{"formula": "monoclinic CuTa16Mo7O48", "sg": "C2/m, monoclinic", "xc": "r²SCAN+U", "formation energy per atom [eV per atom]": -2.7}
{"formula": "rhombohedral MgHf3C2N2", "sg": "R-3m, rhombohedral", "xc": "r²SCAN", "formation energy per atom [eV per atom]": -1.4}
{"formula": "CaY6ZrON7", "sg": "P4/mmm", "xc": "r²SCAN+rVV10", "formation energy per atom [eV per atom]": -2.2}
{"formula": "monoclinic RbKBiNbO6", "sg": "Pc, monoclinic", "xc": "r²SCAN", "formation energy per atom [eV per atom]": -2.0}